a-Ga-Zn-O (cation ratio Ga:Zn = 1:1), O atom (bonded to 2 Ga and 1 Zn; 2.79 Å from the defect) (the higher in coupling of 2 such) at an O vacancy with one H 3.9 Å away (charge -1; as H on metal; the missing O was bonded to 3 Ga; the metals nearest to the vacant site are Ga at 1.3 Å, Ga at 1.5 Å, Zn at 1.8 Å, Zn at 3.2 Å and Zn at 3.3 Å) | LAK on r²SCAN geometries (remark: such values missed their lab check; a learned potential made the glass; metals trap two of the electrons) | NQCC C_Q for ¹⁷O 4.74 MHz
a-In-Zn-O (cation ratio In:Zn = 1:2), O atom (bonded to 2 In and 2 Zn; to 1 In and 3 Zn without the defect; 2.48 Å from the defect) at an O vacancy (charge 0; the missing O was bonded to 1 In and 3 Zn; nearest metals Zn at 1.7 Å, Zn at 1.8 Å, In at 2.2 Å, Zn at 2.7 Å and In at 3.0 Å) | r2SCAN (remark: such values missed their lab check; a learned potential made the glass; it may ionize in a larger cell; includes a lasting rearrangement of the glass) | NQCC C_Q for ¹⁷O -1.10 MHz | asymmetry parameter η of the electric field gradient tensor 0.24
amorphous In-Ga-Zn oxide (In:Ga:Zn = 2:3:1), O atom (neighbours Ga at 1.89 Å (which has 4 O), In at 2.21 Å (4 O), In at 2.30 Å (6 O), In at 2.35 Å (4 O); 2.48 Å from the defect) at an O vacancy holding two H (charge 0; as two H on metals; the missing O was bonded to 1 In and 2 Ga; nearest metals Ga at 2.0 Å, In at 2.1 Å, Ga at 2.5 Å, In at 3.0 Å and Ga at 3.4 Å) | LAK on r²SCAN geometries (remark: such values missed their lab check; a learned potential made the glass) | NQCC C_Q for ¹⁷O -1.82 MHz | asymmetry parameter η of the electric field gradient tensor 0.76
amorphous In₂O₃ (a-In₂O₃), O atom (bonded to 4 In; 3.15 Å from the defect) at interstitial H (charge -1; as H on metal; nearest metals In at 1.7 Å, In at 3.1 Å, In at 3.1 Å, In at 3.2 Å and In at 3.5 Å) | LAK on r²SCAN geometries (remark: such values missed their lab check; a learned potential made the glass; usually not the lowest form at this charge; includes a lasting rearrangement of the glass) | NQCC C_Q for ¹⁷O -1.43 MHz
amorphous InGaZnO_x (In/Ga/Zn molar ratio 1/4/1), O atom (bonded to 1 In, 1 Ga and 1 Zn; 3.19 Å from the defect) at an O vacancy holding two H (charge +2; as one H on metal and a hydroxyl; the missing O was bonded to 1 In, 1 Ga and 2 Zn; nearest metals Zn at 1.9 Å, Zn at 2.0 Å, Ga at 2.2 Å, In at 2.4 Å and Ga at 3.5 Å) | LAK on r²SCAN geometries (remark: such values missed their lab check; a learned potential made the glass; the structure isn't a minimum in HSE06) | NQCC C_Q for ¹⁷O 5.45 MHz
a-In-Zn-O (cation ratio In:Zn = 1:1), O atom (bonded to 2 In and 2 Zn; 2.92 Å from the defect) at interstitial H (charge -1; as a hydroxyl; nearest metals Zn at 2.4 Å, Zn at 2.5 Å, Zn at 2.6 Å, Zn at 2.8 Å and In at 3.3 Å) | r2SCAN (remark: such values missed their lab check; a learned potential made the glass; it may ionize in a larger cell; metals trap two of the electrons, and in HSE06 such forms are almost never as stable as charge +1) | NQCC C_Q for ¹⁷O 2.68 MHz | asymmetry parameter η of the electric field gradient tensor 0.77
amorphous InGaZnO_x (In/Ga/Zn molar ratio 5/1/6), O atom (bonded to 2 In and 2 Zn at 2.04 to 2.24 Å), pristine, quenched model 5 | HSE06 on r²SCAN geometries (remark: such values missed their lab check; a learned potential made the glass) | NQCC C_Q for ¹⁷O -2.62 MHz
amorphous Ga₂O₃ (a-Ga₂O₃), O atom (bonded to 3 Ga; 2.90 Å from the defect) at an O vacancy (charge +2; the missing O was bonded to 3 Ga; nearest metals Ga at 1.7 Å, Ga at 2.1 Å, Ga at 2.8 Å, Ga at 3.1 Å and Ga at 3.6 Å) | HSE06 on r²SCAN geometries (remark: such values missed their lab check; a learned potential made the glass; includes a lasting rearrangement of the glass) | NQCC C_Q for ¹⁷O 4.52 MHz
amorphous Ga-Zn oxide (Ga:Zn = 1:2), O atom (bonded to 4 Zn; 3.81 Å from the defect) at an O vacancy (charge +2; the missing O was bonded to 1 Ga and 2 Zn; nearest metals Zn at 2.4 Å, Ga at 2.4 Å, Zn at 3.0 Å, Zn at 3.2 Å and Zn at 3.5 Å) | r2SCAN (remark: such values missed their lab check; a learned potential made the glass) | NQCC C_Q for ¹⁷O 4.50 MHz | asymmetry parameter η of the electric field gradient tensor 0.55
a-Ga-Zn-O (cation ratio Ga:Zn = 5:1), O atom (bonded to 2 Ga and 1 Zn; 3.42 Å from the defect) at an O vacancy (charge 0; the missing O was bonded to 1 Ga and 2 Zn; nearest metals Ga at 1.5 Å, Zn at 1.6 Å, Zn at 2.5 Å, Ga at 3.2 Å and Ga at 3.5 Å) | HSE06 on r²SCAN geometries (remark: such values missed their lab check; a learned potential made the glass) | NQCC C_Q for ¹⁷O 5.70 MHz
amorphous Ga-Zn oxide (Ga:Zn = 1:5), O atom (bonded to 1 Ga and 3 Zn; 3.64 Å from the defect) at an O vacancy holding two H (charge +2; as one H on metal and a hydroxyl; the missing O was bonded to 2 Ga and 1 Zn; nearest metals Ga at 1.7 Å, Zn at 2.0 Å, Ga at 2.9 Å, Zn at 3.0 Å and Ga at 3.3 Å) | HSE06 on r²SCAN geometries (remark: such values missed their lab check; a learned potential made the glass) | NQCC C_Q for ¹⁷O -3.05 MHz
a-In-Zn-O (cation ratio In:Zn = 1:5), O atom (bonded to 4 Zn; 3.55 Å from the defect) at interstitial H (charge +1; as a hydroxyl; nearest metals Zn at 2.2 Å, Zn at 2.4 Å, Zn at 2.5 Å, Zn at 2.6 Å and Zn at 3.0 Å) | HSE06 on r²SCAN geometries (remark: such values missed their lab check; a learned potential made the glass; includes a lasting rearrangement of the glass) | NQCC C_Q for ¹⁷O 2.12 MHz
a-In-Ga-O (cation ratio In:Ga = 2:1), O atom (bonded to 2 In and 1 Ga at 1.80 to 2.17 Å), pristine, quenched model 7 | HSE06 on r²SCAN geometries (remark: such values missed their lab check; a learned potential made the glass) | NQCC C_Q for ¹⁷O 5.78 MHz
amorphous InGaZnO_x (In/Ga/Zn molar ratio 4/1/1), O atom (bonded to 4 In; 3.53 Å from the defect) at interstitial H (charge +1; as a hydroxyl; nearest metals In at 2.4 Å, In at 2.6 Å, In at 2.7 Å, Ga at 2.8 Å and Ga at 2.8 Å) | HSE06 on r²SCAN geometries (remark: such values missed their lab check; a learned potential made the glass; includes a lasting rearrangement of the glass) | NQCC C_Q for ¹⁷O -2.44 MHz
a-In-Ga-O (cation ratio In:Ga = 1:5), O atom (bonded to 1 In and 2 Ga; 2.96 Å from the defect) at interstitial H (charge -1; as H on metal; nearest metals Ga at 1.6 Å, Ga at 2.1 Å, In at 2.9 Å, Ga at 3.0 Å and Ga at 3.0 Å) | r2SCAN (remark: such values missed their lab check; a learned potential made the glass; usually not the lowest form at this charge) | NQCC C_Q for ¹⁷O 3.89 MHz | asymmetry parameter η of the electric field gradient tensor 0.89
amorphous InGaZnO_x (In/Ga/Zn molar ratio 1/1/2), O atom (bonded to 1 Ga and 2 Zn; to 1 In, 1 Ga and 2 Zn without the defect; 2.68 Å from the defect) at an O vacancy holding one H (charge +1; as H on metal; the missing O was bonded to 1 In and 2 Zn; nearest metals Zn at 1.9 Å, Zn at 1.9 Å, In at 2.8 Å, Ga at 3.2 Å and Ga at 3.4 Å) | r2SCAN (remark: such values missed their lab check; a learned potential made the glass) | NQCC C_Q for ¹⁷O 3.69 MHz | asymmetry parameter η of the electric field gradient tensor 0.60
amorphous InGaZnO_x (In/Ga/Zn molar ratio 3/1/1), O atom (bonded to 4 In at 2.09 to 2.31 Å), pristine, quenched model 7 | r2SCAN (remark: such values missed their lab check; a learned potential made the glass) | NQCC C_Q for ¹⁷O -1.83 MHz | asymmetry parameter η of the electric field gradient tensor 0.36
a-In-Ga-O (cation ratio In:Ga = 1:1), O atom (bonded to 2 In and 1 Ga at 1.90 to 2.12 Å), pristine, quenched model 6 | HSE06 on r²SCAN geometries (remark: such values missed their lab check; a learned potential made the glass) | NQCC C_Q for ¹⁷O 5.10 MHz
a-In-Zn-O (cation ratio In:Zn = 5:1), O atom (bonded to 3 In and 1 Zn; 3.87 Å from the defect) at an O vacancy (charge +2; the missing O was bonded to 4 In; nearest metals In at 1.8 Å, In at 2.4 Å, In at 2.9 Å, In at 3.0 Å and Zn at 3.2 Å) | LAK on r²SCAN geometries (remark: such values missed their lab check; a learned potential made the glass) | NQCC C_Q for ¹⁷O 1.92 MHz
amorphous InGaZnO_x (In/Ga/Zn molar ratio 2/1/3), O atom (bonded to 1 In, 2 Ga and 1 Zn at 1.83 to 2.40 Å), pristine, quenched model 6 | r2SCAN (remark: such values missed their lab check; a learned potential made the glass) | NQCC C_Q for ¹⁷O 3.20 MHz | asymmetry parameter η of the electric field gradient tensor 0.86
amorphous InGaZnO_x (In/Ga/Zn molar ratio 1/2/1), O atom (bonded to 1 In and 2 Ga; 3.02 Å from the defect) at interstitial H (charge -1; as H on metal; nearest metals Ga at 1.6 Å, In at 2.1 Å, Zn at 2.9 Å, Zn at 3.4 Å and Zn at 3.4 Å) | HSE06 on r²SCAN geometries (remark: such values missed their lab check; a learned potential made the glass; usually not the lowest form at this charge; includes a lasting rearrangement of the glass) | NQCC C_Q for ¹⁷O 3.68 MHz
amorphous InGaZnO_x (In/Ga/Zn molar ratio 3/2/1), O atom (bonded to 1 In, 1 Ga and 1 Zn at 1.82 to 2.07 Å), pristine, quenched model 7 | HSE06 on r²SCAN geometries (remark: such values missed their lab check; a learned potential made the glass) | NQCC C_Q for ¹⁷O 6.34 MHz
a-In-Ga-O (cation ratio In:Ga = 1:2), O atom (bonded to 2 In and 1 Ga; 3.95 Å from the defect) at interstitial H (charge -1; as a hydroxyl; nearest metals In at 2.5 Å, In at 2.5 Å, In at 2.5 Å, Ga at 2.9 Å and Ga at 3.1 Å) | HSE06 on r²SCAN geometries (remark: such values missed their lab check; a learned potential made the glass; metals trap two of the electrons, and in HSE06 such forms are almost never as stable as charge +1; includes a lasting rearrangement of the glass) | NQCC C_Q for ¹⁷O 5.93 MHz
a-Ga-Zn-O (cation ratio Ga:Zn = 2:1), O atom (bonded to 1 Ga and 2 Zn; 3.47 Å from the defect) at interstitial H (charge -1; as H on metal; nearest metals Ga at 1.6 Å, Ga at 3.3 Å, Ga at 3.4 Å, Ga at 3.5 Å and Ga at 3.5 Å) | HSE06 on r²SCAN geometries (remark: such values missed their lab check; a learned potential made the glass; usually not the lowest form at this charge) | NQCC C_Q for ¹⁷O 5.47 MHz
amorphous InGaZnO_x (In/Ga/Zn molar ratio 10/1/1), O atom (bonded to 4 In; 3.36 Å from the defect) at interstitial H (charge +1; as a hydroxyl; nearest metals In at 2.4 Å, In at 2.6 Å, In at 2.7 Å, In at 2.8 Å and In at 3.1 Å) | r2SCAN (remark: such values missed their lab check; a learned potential made the glass; the sign means little, as η is near 1) | NQCC C_Q for ¹⁷O 2.86 MHz | asymmetry parameter η of the electric field gradient tensor 0.93
amorphous InGaZnO_x (In/Ga/Zn molar ratio 2/1/2), O atom (bonded to 2 In and 2 Zn at 2.03 to 2.13 Å), pristine, quenched model 6 | r2SCAN (remark: such values missed their lab check; a learned potential made the glass; the sign means little, as η is near 1) | NQCC C_Q for ¹⁷O -2.80 MHz | asymmetry parameter η of the electric field gradient tensor 0.99
reduced-density amorphous InGaZnO₄ (ρ = 4.75 g cm⁻³), O atom (bonded to 1 In and 3 Zn; 2.73 Å from the defect) at two interstitial H from a split H2 (charge 0; as one H on metal and a hydroxyl; the metals nearest to either H are Zn at 1.9 Å, In at 1.9 Å, Ga at 2.4 Å, In at 2.5 Å and Zn at 3.2 Å) | HSE06 on r²SCAN geometries (remark: such values missed their lab check; a learned potential made the glass; the sign means little, as η is near 1) | NQCC C_Q for ¹⁷O 1.61 MHz
amorphous In-Zn oxide (In:Zn = 1:3), O atom (bonded to 1 In and 2 Zn; 1.56 Å from the defect) at interstitial H (charge +1; as a hydroxyl; nearest metals Zn at 2.3 Å, Zn at 2.4 Å, In at 2.6 Å, In at 2.8 Å and In at 2.9 Å) | HSE06 on r²SCAN geometries (remark: such values missed their lab check; a learned potential made the glass) | NQCC C_Q for ¹⁷O -3.28 MHz
a-In-Zn-O (cation ratio In:Zn = 2:1), O atom (bonded to 3 In and 1 Zn; 3.25 Å from the defect) at an O vacancy holding one H (charge +1; as H on metal; the missing O was bonded to 3 In; nearest metals In at 2.0 Å, In at 2.3 Å, In at 3.4 Å, In at 3.6 Å and In at 3.8 Å) | HSE06 on r²SCAN geometries (remark: such values missed their lab check; a learned potential made the glass) | NQCC C_Q for ¹⁷O 3.52 MHz
amorphous InGaZnO_x (In/Ga/Zn molar ratio 1/3/6), O atom (bonded to 1 Ga and 3 Zn; 2.96 Å from the defect) at interstitial H (charge +1; as a hydroxyl; nearest metals Ga at 2.5 Å, Zn at 2.6 Å, In at 3.0 Å, Zn at 3.0 Å and Zn at 3.1 Å) | LAK on r²SCAN geometries (remark: such values missed their lab check; a learned potential made the glass) | NQCC C_Q for ¹⁷O 1.13 MHz
amorphous InGaZnO_x (In/Ga/Zn molar ratio 1/3/2), O atom (bonded to 3 Ga; 3.48 Å from the defect) at an O vacancy holding two H (charge 0; as two H on metals; the missing O was bonded to 1 Ga and 3 Zn; nearest metals Zn at 1.7 Å, Zn at 2.0 Å, Ga at 2.3 Å, Zn at 2.9 Å and Ga at 3.2 Å) | LAK on r²SCAN geometries (remark: such values missed their lab check; a learned potential made the glass) | NQCC C_Q for ¹⁷O 5.39 MHz